Calculated properties

Calculations on HfRuPtCu [Pmmm] with r2SCAN yield a Hf-site Vzz of -5.87 ×10²¹ V/m², a Hf quadrupolar asymmetry parameter ηQ of 0.10, a Hf quadrupolar coupling magnitude of 478 MHz and a Hf NQR frequency ν_NQR (highest line) of 102 MHz.
Calculations on CoRhPt2 [P4mm] with r2SCAN yield a Rh-site Vzz of 0.17 ×10²¹ V/m².
Calculations on PtAuGa4 [P4/mmm] with r2SCAN yield a Pt-site Vzz of 2.02 ×10²¹ V/m², a Pt quadrupolar asymmetry parameter ηQ of 0.00, an Au-site Vzz of -3.58 ×10²¹ V/m², an Au quadrupolar asymmetry parameter ηQ of 0.00, an Au quadrupolar coupling magnitude of 47.3 MHz and an Au NQR frequency ν_NQR (highest line) of 23.6 MHz.
With r²SCAN+rVV10, we obtain for Sr3Ca2Ir [C2/c] a Ca-site Vzz of -2.58 ×10²¹ V/m², a Ca quadrupolar asymmetry parameter ηQ of 0.02, a Ca quadrupolar coupling magnitude of 2.55 MHz, a Ca NQR frequency ν_NQR (highest line) of 0.546 MHz, an Ir-site Vzz of -4.05 ×10²¹ V/m² and an Ir quadrupolar asymmetry parameter ηQ of 0.08.
With r2SCAN, we obtain for Ti2IrPdAl2 [P-6m2] an Ir-site Vzz of 23.4 ×10²¹ V/m² and an Ir quadrupolar asymmetry parameter ηQ of 0.00.
Calculations on CaIrZn4 [Pmma] with r2SCAN yield an Ir-site Vzz of -13.6 ×10²¹ V/m² and an Ir quadrupolar asymmetry parameter ηQ of 0.19.
Calculations on Sr2Pd4PtGe3 [P-4m2] with r2SCAN yield a Pt-site Vzz of -0.37 ×10²¹ V/m² and a Pt quadrupolar asymmetry parameter ηQ of 0.00.
Calculations on AuGe [Fddd] with r2SCAN yield an Au-site Vzz of 9.35 ×10²¹ V/m², an Au quadrupolar asymmetry parameter ηQ of 0.10, an Au quadrupolar coupling magnitude of 124 MHz and an Au NQR frequency ν_NQR (highest line) of 62.0 MHz.
With r²SCAN+rVV10, we obtain for Ba6IrO2 [C2/c] an Ir-site Vzz of 9.42 ×10²¹ V/m², an Ir quadrupolar asymmetry parameter ηQ of 0.64, an Ir quadrupolar coupling magnitude of 186 MHz and an Ir NQR frequency ν_NQR (highest line) of 99.1 MHz.
Calculations on Li5IrO6 [C2/m] with r2SCAN yield an Ir-site Vzz of 5.10 ×10²¹ V/m², an Ir quadrupolar asymmetry parameter ηQ of 0.18, an Ir quadrupolar coupling magnitude of 101 MHz and an Ir NQR frequency ν_NQR (highest line) of 50.6 MHz.
With r2SCAN, we obtain for Y5PtCu4 [P4/mmm] a Pt-site Vzz of -6.19 ×10²¹ V/m² and a Pt quadrupolar asymmetry parameter ηQ of 0.00.
Calculations on Mg3IrIn3Ge2 [P-62m] with r2SCAN yield an Ir-site Vzz of 17.3 ×10²¹ V/m² and an Ir quadrupolar asymmetry parameter ηQ of 0.00.
Calculations on LaRuIrP2 [I-4m2] with r2SCAN yield a Ru-site Vzz of 0.89 ×10²¹ V/m².
Calculations on LaAuSb2 [I4/mmm] with r²SCAN+rVV10 yield an Au-site Vzz of -3.80 ×10²¹ V/m² and an Au quadrupolar asymmetry parameter ηQ of 0.00.
With r2SCAN, we obtain for Sr2MgAu [Amm2] an Au-site Vzz of 10.3 ×10²¹ V/m² and an Au quadrupolar asymmetry parameter ηQ of 0.43.
Calculations on Cs2Hg2ThI6 [C2/m] with r²SCAN+rVV10 yield a Hg-site Vzz of 7.24 ×10²¹ V/m² and a Hg quadrupolar asymmetry parameter ηQ of 0.20.